Relaxed structures from a DFT study of F on O's site next to Si on Ge's site in GeO2 (P3121)

They can include metastable forms, forms that only their symmetry keeps from distorting, and reference structures, such as a clean host or a free molecule. Many lattices were held, and may come from another functional. Learned potentials proposed many of the starting structures, and made any amorphous part.

A supercell with the defect (1 F, 23 Ge, 47 O and 1 Si atoms, charge +1), relaxed in r2SCAN:
72
Lattice="0 -8.6383 -5.6746 0 8.6383 -5.6746 9.9746 0 5.6746" pbc="T T T"
Ge 2.303 0.012 -9.457
O 1.246 -1.283 -8.953
O 0.81 -3.89 -8.109
O 3.311 0.383 -8.069
Ge 1.418 -2.341 -7.572
Ge 3.884 1.929 -7.503
O 3.067 -2.595 -7.071
O 0.478 1.633 -6.979
O 5.516 1.777 -6.926
O 0.557 -1.725 -6.176
O 5.532 -1.699 -6.165
O 0.544 6.859 -6.151
O 3 2.448 -6.06
Ge 1.4 -6.284 -5.668
Ge 3.88 -1.948 -5.668
Ge 1.322 2.385 -5.666
Si 6.288 2.369 -5.629
O 0.652 -4.767 -5.261
O 3.19 -0.393 -5.176
O 8.228 -0.374 -5.21
O 0.823 3.969 -5.186
O 5.704 3.799 -5.148
O 6.229 1.344 -4.375
O 1.264 -7.302 -4.257
O 3.685 -2.991 -4.274
O 8.662 -2.994 -4.314
O 3.727 5.632 -4.312
O 1.102 1.296 -4.126
Ge 7.225 0.022 -3.83
Ge 4.738 4.315 -3.786
Ge 4.714 -4.311 -3.746
Ge 2.323 -0.061 -3.714
O 6.184 -1.279 -3.303
O 8.703 3.005 -3.276
O 3.684 -5.604 -3.172
O 1.198 -1.273 -3.2
O 3.682 3.032 -3.237
O 0.792 -3.951 -2.463
O 5.735 -3.901 -2.394
O 3.326 0.416 -2.389
O 8.21 0.408 -2.434
O 5.753 4.728 -2.42
Ge 1.38 -2.421 -1.87
Ge 6.376 -2.351 -1.927
Ge 8.82 1.943 -1.893
Ge 3.906 1.985 -1.854
Ge 6.357 6.277 -1.894
O 8.038 -2.648 -1.467
O 3.048 -2.61 -1.401
O 0.685 1.501 -1.359
O 5.558 1.733 -1.373
O 8.019 6.04 -1.415
O 5.555 -1.715 -0.51
O 3.057 2.637 -0.467
O 8.027 2.635 -0.49
F 7.787 -6.051 -0.427
Ge 8.859 -1.985 -0.075
Ge 3.896 -1.94 -0.016
Ge 6.373 2.402 0.03
Ge 8.839 6.715 -0.027
O 8.165 -0.435 0.345
O 3.272 -0.387 0.488
O 5.695 3.927 0.53
O 8.703 -2.995 1.353
O 6.271 1.34 1.422
Ge 7.267 -0.042 1.793
Ge 9.718 -4.326 1.853
Ge 9.781 4.425 1.857
O 8.898 2.98 2.332
O 6.205 -1.254 2.432
Ge 9.686 1.559 2.912
O 8.529 0.286 2.997

A supercell with the defect (1 F, 23 Ge, 47 O and 1 Si atoms, charge +1), relaxed in HSE06:
72
Lattice="0 -8.6383 -5.6746 0 8.6383 -5.6746 9.9746 0 5.6746" pbc="T T T"
Ge 2.308 0.003 -9.462
O 1.265 -1.279 -8.938
O 0.807 -3.871 -8.12
O 3.309 0.399 -8.091
Ge 1.409 -2.339 -7.569
Ge 3.876 1.926 -7.504
O 3.04 -2.591 -7.049
O 0.449 1.645 -6.957
O 5.494 1.777 -6.915
O 0.531 -1.734 -6.196
O 5.504 -1.71 -6.176
O 0.521 6.844 -6.168
O 2.979 2.417 -6.073
Ge 1.398 -6.3 -5.677
Ge 3.869 -1.96 -5.663
Ge 1.315 2.376 -5.665
Si 6.282 2.353 -5.627
O 0.66 -4.798 -5.247
O 3.181 -0.419 -5.16
O 8.235 -0.401 -5.181
O 0.835 3.949 -5.171
O 5.713 3.776 -5.129
O 6.239 1.32 -4.386
O 1.279 -7.326 -4.284
O 3.7 -3.006 -4.284
O 8.683 -3.016 -4.328
O 3.747 5.611 -4.333
O 1.104 1.29 -4.13
Ge 7.232 0.017 -3.823
Ge 4.75 4.312 -3.786
Ge 4.714 -4.318 -3.743
Ge 2.322 -0.058 -3.715
O 6.206 -1.276 -3.286
O 8.727 3.015 -3.259
O 1.212 -1.258 -3.182
O 3.706 3.041 -3.224
O 3.694 -5.594 -3.149
O 0.795 -3.928 -2.484
O 5.734 -3.888 -2.412
O 3.319 0.439 -2.409
O 8.204 0.432 -2.442
O 5.751 4.754 -2.433
Ge 1.373 -2.414 -1.872
Ge 6.371 -2.354 -1.927
Ge 3.903 1.988 -1.857
Ge 8.81 1.952 -1.891
Ge 6.348 6.286 -1.888
O 8.017 -2.65 -1.454
O 3.025 -2.601 -1.389
O 0.674 1.517 -1.369
O 5.537 1.736 -1.357
O 7.992 6.051 -1.393
O 5.534 -1.732 -0.529
O 3.04 2.62 -0.485
O 7.998 2.632 -0.508
F 7.773 -6.071 -0.437
Ge 8.85 -2.001 -0.077
Ge 3.891 -1.954 -0.02
Ge 6.364 2.391 0.03
Ge 8.833 6.703 -0.022
O 8.152 -0.47 0.355
O 3.275 -0.417 0.502
O 5.683 3.896 0.547
O 8.723 -3.018 1.333
O 6.289 1.324 1.405
Ge 9.731 -4.333 1.848
Ge 7.274 -0.047 1.791
Ge 9.795 4.419 1.854
O 8.929 2.976 2.327
O 6.224 -1.241 2.452
Ge 9.694 1.556 2.903
O 8.54 0.297 2.968

A supercell with the defect (1 F, 23 Ge, 47 O and 1 Si atoms, charge +1), relaxed in PBEsol:
72
Lattice="0 -8.6383 -5.6746 0 8.6383 -5.6746 9.9746 0 5.6746" pbc="T T T"
Ge 2.3 0.011 -9.459
O 1.235 -1.287 -8.961
O 0.818 -3.896 -8.098
O 3.306 0.372 -8.061
Ge 1.422 -2.337 -7.569
Ge 3.876 1.929 -7.507
O 3.079 -2.598 -7.078
O 0.481 1.634 -6.994
O 5.512 1.77 -6.933
O 0.57 -1.718 -6.164
O 5.542 -1.691 -6.15
O 3.003 2.457 -6.054
O 0.55 6.862 -6.135
Ge 1.409 -6.284 -5.671
Ge 3.882 -1.949 -5.663
Ge 1.315 2.395 -5.675
Si 6.282 2.369 -5.627
O 0.656 -4.76 -5.276
O 3.193 -0.383 -5.183
O 8.227 -0.363 -5.213
O 5.704 3.815 -5.153
O 0.826 3.989 -5.197
O 6.213 1.345 -4.36
O 1.256 -7.295 -4.25
O 3.677 -2.986 -4.261
O 8.65 -2.991 -4.3
O 3.714 5.641 -4.301
O 1.104 1.302 -4.13
Ge 7.221 0.021 -3.825
Ge 4.737 4.322 -3.784
Ge 4.716 -4.309 -3.741
Ge 2.328 -0.059 -3.712
O 6.175 -1.286 -3.307
O 8.695 3.005 -3.29
O 3.673 -5.607 -3.185
O 1.185 -1.265 -3.203
O 3.675 3.032 -3.246
O 0.799 -3.958 -2.456
O 5.737 -3.912 -2.378
O 3.338 0.407 -2.381
O 8.207 0.402 -2.422
O 5.753 4.725 -2.409
Ge 1.377 -2.414 -1.867
Ge 6.377 -2.352 -1.921
Ge 3.912 1.989 -1.857
Ge 8.813 1.95 -1.896
Ge 6.356 6.284 -1.891
O 8.048 -2.652 -1.473
O 3.054 -2.609 -1.411
O 0.702 1.48 -1.361
O 5.572 1.733 -1.383
O 8.026 6.041 -1.423
O 5.563 -1.711 -0.496
O 3.073 2.646 -0.459
O 8.035 2.648 -0.481
F 7.789 -6.058 -0.429
Ge 8.864 -1.983 -0.073
Ge 3.894 -1.937 -0.016
Ge 6.374 2.405 0.032
Ge 8.835 6.717 -0.022
O 8.168 -0.426 0.336
O 3.271 -0.374 0.478
O 5.698 3.94 0.524
O 8.701 -2.991 1.362
O 6.266 1.345 1.431
Ge 7.273 -0.039 1.794
Ge 9.726 -4.326 1.85
Ge 9.788 4.432 1.858
O 8.892 2.986 2.333
O 6.195 -1.248 2.428
Ge 9.691 1.564 2.912
O 8.532 0.285 3.008

A supercell with the defect (1 F, 23 Ge, 47 O and 1 Si atoms, charge +1), relaxed in RPBE:
72
Lattice="0 -8.6383 -5.6746 0 8.6383 -5.6746 9.9746 0 5.6746" pbc="T T T"
Ge 2.292 0.019 -9.451
O 1.206 -1.284 -8.961
O 0.822 -3.918 -8.084
O 3.322 0.354 -8.045
Ge 1.426 -2.342 -7.562
Ge 3.895 1.932 -7.511
O 3.1 -2.612 -7.088
O 0.513 1.613 -7.004
O 5.553 1.764 -6.956
O 0.592 -1.691 -6.142
O 5.569 -1.672 -6.147
O 3.027 2.51 -6.055
O 0.579 6.885 -6.128
Ge 1.406 -6.263 -5.663
Ge 3.895 -1.93 -5.667
Ge 1.327 2.412 -5.676
Si 6.308 2.388 -5.646
O 0.654 -4.72 -5.285
O 3.211 -0.345 -5.192
O 8.24 -0.324 -5.244
O 5.725 3.843 -5.186
O 0.81 4.01 -5.197
O 6.213 1.374 -4.365
O 3.658 -2.972 -4.255
O 8.621 -2.969 -4.293
O 3.699 5.643 -4.289
O 1.238 -7.272 -4.226
O 1.085 1.311 -4.12
Ge 4.718 -4.301 -3.751
Ge 7.221 0.03 -3.839
Ge 4.738 4.311 -3.796
Ge 2.316 -0.064 -3.713
O 6.153 -1.278 -3.321
O 3.66 3.011 -3.269
O 8.665 2.995 -3.303
O 3.661 -5.61 -3.206
O 1.174 -1.299 -3.228
O 0.801 -3.995 -2.436
O 5.766 -3.934 -2.382
O 3.337 0.372 -2.362
O 8.229 0.37 -2.423
O 5.774 4.684 -2.408
Ge 1.392 -2.435 -1.866
Ge 6.391 -2.352 -1.927
Ge 8.829 1.936 -1.898
Ge 3.914 1.975 -1.86
Ge 6.365 6.264 -1.898
O 8.074 -2.659 -1.476
O 3.082 -2.639 -1.414
O 5.589 1.71 -1.394
O 8.052 6.021 -1.44
O 0.684 1.456 -1.333
O 5.588 -1.687 -0.49
O 3.08 2.675 -0.462
O 8.061 2.659 -0.471
F 7.826 -6.03 -0.442
Ge 8.869 -1.96 -0.061
Ge 3.906 -1.926 -0.011
Ge 6.381 2.419 0.026
Ge 8.848 6.734 -0.031
O 8.178 -0.384 0.345
O 3.282 -0.346 0.476
O 5.715 3.979 0.499
O 8.665 -2.976 1.381
O 6.225 1.366 1.445
Ge 7.239 -0.031 1.803
Ge 9.706 -4.32 1.857
Ge 9.759 4.439 1.872
O 6.154 -1.265 2.41
O 8.832 3.001 2.367
Ge 9.649 1.572 2.945
O 8.491 0.277 3.051
